Calculated properties

crystal, symmetry, functional, remark, "energy of mixing ΔE_mix (reference states: SrGa2B2O7 and SrAl2B2O7, both in space group R32) [meV per atom]"
SrAlGaB2O7, R3, MACE-MPA-0 (machine-learned potential), doubtful: the cell and its end members may not have kept one structure, -2.665